DFT results

| compound | case | functional | remark | lower limit of log10 of the uptake rate on TiN(100) over that on SiO2 (150 °C) | lower limit of log10 of the uptake rate on TiN(100) over that on SiO2 (250 °C) | lower limit of log10 of the uptake rate on TiN(100) over that on SiO2 (350 °C) | upper limit of log10 of the uptake rate on TiN(100) over that on SiO2 (150 °C) | upper limit of log10 of the uptake rate on TiN(100) over that on SiO2 (250 °C) | upper limit of log10 of the uptake rate on TiN(100) over that on SiO2 (350 °C) |
|---|---|---|---|---|---|---|---|---|---|
| clean TiN(100) vs. a-SiO2 with 4.1 OH/nm² | initial uptake of (1-ethyl-1,4-cyclohexadiene)(ethylbenzene)ruthenium after the inhibitor trimethoxy(propyl)silane (100 Pa; a layer with a one-molecule gap in each cell wherever it stays), 10 Pa precursor partial pressure | transition-state theory on rev-vdW-DF2//r2SCAN+rVV10 (no better than guessing on published processes) | this method missed its lab check on sticking probabilities; first steps on ideal surfaces, not a film's selectivity; one patch of a glass that a learned potential made; the limits are for a further step that takes 1 s or no time; the reference surface relaxed to a lower form; the slab has a lower form; this approach missed its lab check on selectivity; uptake on SiO2 is rough; uptake on TiN(100) may be too low | -10.2 | -8.2 | -6.7 | -4.1 | -0.4 | 0.4 |